DFT results

Task: estimate the r2SCAN meta-GGA result for the HfZrCO (11-20) surface in R3m (8.1 Å slab).
Answer: work function 3.2 eV

Q: What does DFT (PBEsol) give for the SrGe2 (11-20) surface in P-3m1 (8.2 Å slab)?
A: The work function is 3.6 eV.

Q: What does DFT (PBE) give for a (010) thin film of TiSnO4 (~10 Å slab cut parallel to {110} of the tetragonal parent structure, with Se occupying the outermost O sites)?
A: The work function is 5.5 eV.

Task: estimate the LAK result for the InGaN2 (11-20) surface in R-3m (9.4 Å slab).
Answer: work function 4.8 eV

Q: What does DFT (PBEsol) give for a (001) thin film of MgMnGe (thickness ≈ 13 Å, Cd substituted for the outermost Mg)?
A: The work function is 4.1 eV.

Task: estimate the DFT (PBE) result for a (101) film of Hg (about 12 Å thick, with Cd for the outermost Hg) (remark: doubtful).
Answer: work function 3.8 eV

Task: estimate the DFT (PBEsol) result for the Zr2CN (11-20) surface in R-3m (8.2 Å slab).
Answer: work function 3.0 eV

Q: What does r2SCAN+D3(BJ) give for a sheet of WMoTe4 in Pmn21 (2 layers)?
A: The work function is 4.7 eV.

Task: estimate the PBE+D3(BJ) result for a sheet of SbP2 in P21/m (2 layers).
Answer: work function 4.1 eV

Task: estimate the DFT-LDA result for the (001) surface of RhSn in P213 (7.6 Å film).
Answer: work function 4.7 eV

Q: What does DFT (PBEsol) give for the HfWTe8 (1 0 0) surface in P422 (6.5 Å slab)?
A: The work function is 4.7 eV.

Task: estimate the DFT (PBE) result for the (110) surface of NbAs in I41md (6.1 Å film).
Answer: work function 3.8 eV

Q: What does DFT (PBEsol) give for the rocksalt GdS (1 1 0) surface (3.9 Å slab) (remark: not the ground state)?
A: The work function is 2.9 eV.

Task: estimate the PBE+D3(BJ) result for the (100) surface of Si3C2Ge in I-4m2 (6.6 Å film).
Answer: work function 4.6 eV

Task: estimate the DFT (PBE) result for a (0001) film of FeCo2 (about 12 Å thick ({111} on the underlying cubic axes), with Pt for the outermost Co).
Answer: work function 5.1 eV

Q: What does DFT (PBE) give for the Na2CdPb (1 1 0) surface in F-43m (5.3 Å slab)?
A: The work function is 2.8 eV.

Task: estimate the DFT (PBEsol) result for a (11-20) thin film of ZrWC2 (≈9-Å-thick layer with the outermost W substituted by Mo, indices in the ordered crystal's lattice basis).
Answer: work function 3.7 eV

Task: estimate the PBE+D3(BJ) result for a sheet of SbNbSe4 in P2/m (3 layers).
Answer: work function 5.3 eV

Q: What does WC give for the TiTaSi2 (1 0 0) surface in Immm (3.6 Å slab)?
A: The work function is 3.7 eV.

Task: estimate the DFT-LDA result for the Ti2HfCN2 (0 1 0) surface in Imm2 (8.7 Å slab).
Answer: work function 3.4 eV

Q: What does RPBE give for the NbWO4 (1 0 0) surface in I-4m2 (6.0 Å slab)?
A: The work function is 3.9 eV.

Task: estimate the DFT (PBE) result for the NiSi2 (1 1 1) surface in Fm-3m (12.4 Å slab).
Answer: work function 4.5 eV
As measured, NiSi2 (Fm-3m) has a work function of 5.03 eV.

Task: estimate the DFT (PBEsol) result for the TaAs2 (1 0 0) surface in C2/m (4.1 Å slab).
Answer: work function 5.1 eV

Q: What does DFT (PBEsol) give for the Te-I (0001) surface (9.9 Å slab)?
A: The work function is 4.4 eV.
As measured, Te (P3121) has a work function of 4.7 eV (polycrystal, preferred literature value).